Ni3RhSi4 (Pm) by r2SCAN -> formation energy from the elements -0.56 eV atom⁻¹
Nb$_2$CrFe$_3$ (P6$_3$/mmc, hexagonal) by r2SCAN -> formation energy from the elements 0.02 eV atom⁻¹
LaCoNi (Imma, orthorhombic) by r2SCAN -> formation energy from the elements -0.09 eV atom⁻¹
CaAl$_2$B$_{28}$ (P1, triclinic) by r2SCAN -> formation energy from the elements -0.17 eV atom⁻¹
MgZrTeO6 (P-31c) by r2SCAN -> formation energy from the elements -2.31 eV atom⁻¹
C$_{12}$H$_{24}$N$_3$O$_{12}$Sm (R3, rhombohedral) by r2SCAN+rVV10 -> formation energy from the elements -0.80 eV atom⁻¹
Ba3InSb3 (Cmce) by r2SCAN+rVV10 -> formation energy from the elements -1.12 eV atom⁻¹
Tl$_2$Pu$_2$TiS$_6$ (C2/m, monoclinic) by r2SCAN+rVV10 -> formation energy from the elements -1.47 eV atom⁻¹
PbAl$_{12}$O$_{19}$ (lead hexaaluminate) (P6$_3$/mmc, hexagonal) by r2SCAN -> formation energy from the elements -3.17 eV atom⁻¹
Ir$_2$ZnGa$_2$ (P4/mbm, tetragonal) by r2SCAN -> formation energy from the elements -0.38 eV atom⁻¹
Fe$_2$Ni$_3$Pt (C2/m, monoclinic) by r2SCAN -> formation energy from the elements -0.14 eV atom⁻¹
ScMg$_2$Cu (Cmcm, orthorhombic) by r2SCAN -> formation energy from the elements -0.11 eV atom⁻¹
Sc6CrBi2 (P-62m) by r2SCAN -> formation energy from the elements -0.45 eV atom⁻¹
C$_{12}$H$_8$CuN$_4$S$_2$ (C2/c, monoclinic) by r2SCAN+rVV10 -> formation energy from the elements 0.06 eV atom⁻¹
Sn$_5$BiSb$_4$ (I4/mmm, tetragonal) by r2SCAN+rVV10 -> formation energy from the elements 0.01 eV atom⁻¹
TlCoInF6 (C2/m) by r2SCAN+U -> formation energy from the elements -2.47 eV atom⁻¹
Cs2LiYF6 (Fm-3m) by r2SCAN -> formation energy from the elements -3.59 eV atom⁻¹
Hf$_6$Ni$_7$Al$_{16}$ (Fm$\bar{3}$m, cubic) by r2SCAN -> formation energy from the elements -0.65 eV atom⁻¹
Ca3Cd2P4 (C2/m) by r2SCAN -> formation energy from the elements -0.92 eV atom⁻¹
C18H14Cl2PdS2 (P-1) by r2SCAN+rVV10 -> formation energy from the elements -0.04 eV atom⁻¹
Na2Sr3CeS6 (C2/m) by r2SCAN+rVV10 -> formation energy from the elements -2.11 eV atom⁻¹
Cs$_3$As (tricesium arsenide) (P6$_3$cm, hexagonal) by r2SCAN+rVV10 -> formation energy from the elements -0.47 eV atom⁻¹
Tl$_2$CuHgCl$_6$ (C2/m, monoclinic) by r2SCAN+rVV10 -> formation energy from the elements -0.99 eV atom⁻¹
Sr$_2$Ag$_6$In (P$\bar{3}$m1, trigonal) by r2SCAN -> formation energy from the elements -0.24 eV atom⁻¹
Na$_3$Ca$_2$NpS$_6$ (C2/m, monoclinic) by r2SCAN -> formation energy from the elements -1.84 eV atom⁻¹
C$_{14}$H$_{15}$NO$_2$ (Aea2, orthorhombic) by r2SCAN+rVV10 -> formation energy from the elements -0.13 eV atom⁻¹
La$_2$Au$_4$SnSb (P$\bar{3}$m1, trigonal) by r2SCAN -> formation energy from the elements -0.82 eV atom⁻¹
Ca2AuAl7 (P-4m2) by r2SCAN -> formation energy from the elements -0.34 eV atom⁻¹
LiSrIn2Br5 (Cmc21) by r2SCAN+rVV10 -> formation energy from the elements -1.49 eV atom⁻¹
PuBr$_2$Cl$_2$ (Cmmm, orthorhombic) by r2SCAN+rVV10 -> formation energy from the elements -1.80 eV atom⁻¹
La$_6$GeSe$_3$S$_2$ (C2/m, monoclinic) by r2SCAN+rVV10 -> formation energy from the elements -2.15 eV atom⁻¹
Ba$_2$Sc$_2$Sb$_2$As (I4/mmm, tetragonal) by r2SCAN+rVV10 -> formation energy from the elements -1.23 eV atom⁻¹